- Ba7Mo4O19 [C2/m, no. 12]: the study of doping limits (r²SCAN, against HSE06's band edges) n-type pinning energy below the CBM -0.23 eV